Calculations on TlBaI3 (space group P4/nmm) with r2SCAN+rVV10 yield a cell volume per atom of 43 A^3/atom.
Calculations on ZnCuCaSi2 (space group I-4m2) with r2SCAN yield a density ρ of 4.45 g/cc, a ΔE vs. competing phases of -20 meV/atom, a cohesive energy of 3.77 eV/atom and a DOS at EF of 0.20 per eV per atom.
Calculations on GaCa2GeN (space group P2_1/m) with HSE06 yield a theoretical band gap of 0.4 eV.
Calculations on TaNa3O4 (space group C2/c) with r2SCAN+rVV10 yield a density ρ of 5.52 g/cc, a ΔE vs. competing phases of -103 meV/atom and a cohesive energy of 5.44 eV/atom.
With r2SCAN, from the optical spectrum, we obtain for CoSc3C4 (space group Immm) an intraband plasma frequency of 3.18 eV.
Calculations on ZnGe2Se3 (space group R3m) with r2SCAN+rVV10 yield a net magnetization of 0.0 Bohr magnetons per atom.
With r2SCAN+rVV10, we obtain for K3Li2Th3P4 (space group P-3m1) a density ρ of 4.42 g/cc, a cohesive energy of 4.32 eV/atom and a DOS at EF of 0.477 per eV per atom.
With r2SCAN, we obtain for In2SrBaO5 (space group P4/mmm) a net magnetization of 0.0 Bohr magnetons per atom.
With r2SCAN, averaged at 300 K, we obtain for Ag3P16I3 (space group Pmn21) a mean hole effective mass mh* of 0.37 m0.
With vdW-DF-cx, we obtain for NH4AgCl4 (space group P-4) a net magnetization of 0.0 Bohr magnetons per atom.
With r2SCAN, we obtain for InNaBr2 (space group R-3m) an optical dielectric constant calculated with r2SCAN of 4.04.
With r2SCAN, we obtain for SnIr (space group P-62m) a line resistivity at 8 nm linewidth and 300 K (square cross-section, r2SCAN) of 4.0 μΩ·cm.
With r2SCAN+rVV10, we obtain for Sn3Se2S4 (space group P-3m1) a density ρ of 4.85 g/cc, a ΔE vs. competing phases of 13 meV/atom and a cohesive energy of 3.61 eV/atom.
With r2SCAN, we obtain for BaMgC2O6 (space group R-3m) an ε∞ of 2.70, a minimum optical phonon frequency at q = 0 of -52 cm-1 and a maximum zone-center phonon frequency with LO-TO splitting of 1582 cm-1.
With r2SCAN, we obtain for Al2GaTa (space group I4/mmm) a cell volume per atom of 16 A^3/atom.
With r2SCAN, we obtain for LiBeSb (space group Pnma) an ε∞ of 11.50.